According to hybrid DFT (HSE06), Si5C4Ge in I-4m2 has a ΔHf of 0.01 eV atom⁻¹. At the SCAN level, HfTe in P-6m2 shows a ΔHf of -0.71 eV atom⁻¹. According to DFT (PBEsol), CaPdGa2Sn in I4mm has a ΔHf of -0.58 eV atom⁻¹. According to DFT (r2SCAN), MgScRhSn in F-43m has a ΔHf of -0.55 eV atom⁻¹. According to DFT (r2SCAN), Pt4Zn3Al in I4/mmm has a ΔHf of -0.76 eV atom⁻¹. At the DFT-LDA level, RuNi5Sn2 in I4/mmm (remark: doubtful) shows a ΔHf of -0.11 eV atom⁻¹. At the DFT-LDA level, Sc5Co4Pt in P4/mmm (remark: doubtful: it includes the strain energy of another functional's geometry) shows a ΔHf of -0.53 eV atom⁻¹. According to r2SCAN+D3(BJ), Ti3GeN4O2 in P1 (remark: doubtful: it includes the strain energy of another functional's geometry) has a ΔHf of -1.66 eV atom⁻¹. At the DFT-LDA level, Bi2InSbTe6 in Cm shows a ΔHf of -0.19 eV atom⁻¹. At the MACE-MPA-0 (machine-learned potential) level, Na2HfTeO6 in R-3 shows a ΔHf of -2.24 eV atom⁻¹. According to DFT-LDA, MgZr2Sn in P4/mmm has a ΔHf of -0.37 eV atom⁻¹. According to DFT (PBEsol), BaAg2SiSe2S2 in Fmm2 has a ΔHf of -0.85 eV atom⁻¹. According to rev-vdW-DF2, K2ThI2Br4 in C2/m has a ΔHf of -1.88 eV atom⁻¹. At the DFT (PBEsol) level, AuPbAsO4 in P-1 shows a ΔHf of -1.03 eV atom⁻¹. At the DFT (PBEsol) level, TaZrN2 in P-62m shows a ΔHf of -1.38 eV atom⁻¹. At the hybrid DFT (HSE06) level, SrCaAuBi in F-43m shows a ΔHf of -0.88 eV atom⁻¹. At the SOGGA level, Ra4SrO5 in I4/m (remark: doubtful: it includes the strain energy of another functional's geometry) shows a ΔHf of -2.39 eV atom⁻¹. According to optB88-vdW, SrPdAg in P-6m2 has a ΔHf of -0.44 eV atom⁻¹. According to DFT-LDA, KIrS2 in R3m has a ΔHf of -1.00 eV atom⁻¹. At the MS2 level, AgScTe2 in P-4m2 (remark: doubtful: it includes the strain energy of another functional's geometry) shows a ΔHf of -0.64 eV atom⁻¹. According to DFT (PBEsol), Ta3C2Si in P63/mmc has a ΔHf of -0.62 eV atom⁻¹. According to rSCAN, HfAuAg2 in I4/mmm has a ΔHf of -0.12 eV atom⁻¹. According to DFT (r2SCAN), MgCaO2 in Pmmn has a ΔHf of -3.04 eV atom⁻¹. According to DFT (PBEsol), GaBP2 in Cm has a ΔHf of -0.30 eV atom⁻¹.